Ca2Ga2O5 (Ima2); DFT-r2SCAN; single-crystal elastic constant C44 59.2 GPa; single-crystal elastic constant C55 72.2 GPa; single-crystal elastic constant C66 81.9 GPa